Computed values

compound; space group; system; method; remark; result
La2NiTiO6; R-3; (11-20) surface plane, 11.1 Å slab; r2SCAN+rVV10; "not the ground state; doubtful: it includes the strain energy of another functional's geometry"; surface energy 1.42 J/m2
HgPH3; P21/m; -; r2SCAN+rVV10; -; median energy of the optical transitions 4.710 eV
MgB2F8; C2/m; neutral B vacancy (VB), supercell size: 33 atoms; rVV10; -; "calculated widest gap near the Fermi level 5.437 eV; calculated gap between filled and empty levels 1.183 eV"
HfTi2CrC4; C2/m; (010) surface plane, 4.6 Å slab; r2SCAN; -; work function 3.99 eV
LiCaAs; P4/nmm; (100) surface plane, 10.5 Å slab; LAK; -; electron affinity 2.07 eV
hexagonal GaN; -; Ni on the Ga site (NiGa), on 1 of 18 sublattice sites; r2SCAN+rVV10; -; substitution energy 3.01 eV
Na2BaSrB2O6; Cm; -; r2SCAN; doubtful; hole mass (harmonic mean over directions) 2.429 m_e
ZrCoPt2; P4/mmm; -; r2SCAN+rVV10; -; "density of states within about 0.4 eV of the Fermi level 0.388 states/eV per atom; spin polarisation near the Fermi level -57.80 %; largest spin moment on one atom 1.304 μB"
MnCo4Ni8; C2/m; (100) surface plane, 11.7 Å slab; r2SCAN; -; "mean distance to the nearest neighbour 2.417 Å; distance between the film's outermost nuclei 11.20 Å; shortest distance between two atoms 2.359 Å"
PdAl; P213; -; HISS; -; density of states within about 0.4 eV of the Fermi level 0.223 states/eV per atom
CoPd8; I4/mmm; -; PET-OMat-S (machine-learned potential); -; bulk modulus 158 GPa
CuAsSe2; Pna21; (100) surface plane, 11.4 Å slab; PBEsol; -; surface energy 0.10 J/m2
VMoO5; Cm; (010) surface plane, 9.3 Å slab; r2SCAN; -; surface energy 0.84 J/m2
Fe3GaAl2; P4/mmm; -; PBEsol; -; lowest optical phonon at the zone centre (negative if imaginary) 158.9 cm⁻¹
MoRu4Al3; I4/mmm; -; MACE-MPA-0 (machine-learned potential); -; lowest optical phonon at the zone centre (negative if imaginary) 138.8 cm⁻¹
NiCu6Zn; P4/mmm; -; r2SCAN; -; density of states within about 0.4 eV of the Fermi level 0.348 states/eV per atom
LiFeAl2O6; C2/m; (010) surface plane, 12.6 Å slab; PET-OMat-S+D3(BJ) (machine-learned potential); not the ground state; surface energy 1.66 J/m2
MgIn2SiO6; I4/m; -; PBEsol; -; highest zone-centre vibration of the computed cell 914.0 cm⁻¹
Mn3N2; P4/mmm; C on the N site (CN), on 1 of 16 sublattice sites; PET-OMat-S (machine-learned potential); -; substitution energy 0.91 eV
Cs3Ag2Cl3Br2; I4/mmm; (100) surface plane, 10.2 Å slab; HSE06; -; calculated smallest direct gap 4.005 eV
K2Pd3Te4; Fmmm; (001) surface, 13.5 Å film; r2SCAN; -; ionization potential 3.67 eV
BaCuO2; P3121; (10-10) surface plane, 16.3 Å slab; r2SCAN+rVV10; -; work function 3.86 eV
Pt5In2; Cccm; (110) surface plane, 11.9 Å slab; PET-MAD-S 1.6 (machine-learned potential); -; surface energy 1.26 J/m2
MgCdS2; Pna21; (100) surface plane, 7.1 Å slab; PBEsol; -; surface energy 0.47 J/m2
CoCl3; P-31m; sheet, 4 layers; HSE06; -; ionization potential 8.26 eV
NiAs-type AlAs; P63/mmc; Ga on the Al site (GaAl), on 1 of 24 sublattice sites; PBEsol; -; density of states within about 0.4 eV of the Fermi level 0.250 states/eV per atom
RuIn3; -; slab model of the (100) surface, t ≈ 10 Å, outermost In atoms replaced with Ga; HISS; -; calculated band gap 0.00 eV
Sb2SeTe2; P2/m; freestanding sheet, 1 layer thick; HSE12; -; electron affinity 4.40 eV
MgTi2Pt2CuZn2; P-4m2; neutral antisite Cu on the Ti sublattice (CuTi), supercell size: 32 atoms; r2SCAN; -; "mean outward shift of the defect site's first shell of neighbours -0.028 Å; largest shift of a host atom 0.303 Å"
Pd6Se7Cl; Pm; close pair; PBEsol; -; "density of states within about 0.4 eV of the Fermi level 0.567 states/eV per atom; interaction energy of the pair (negative for attraction) 0.041 eV"
Au3Ag4In2; C2/m; -; r2SCAN; -; shortest distance between two atoms 2.878 Å
NaTl2MnCl6; I4/m; Pb on the Na site (PbNa), on 1 of 5 sublattice sites; r2SCAN; -; "lattice constant a 7.006 Å; lattice constant c 10.76 Å; mean distance from the doped site to its 6 nearest neighbours 2.798 Å; change in volume per atom 2.410 %"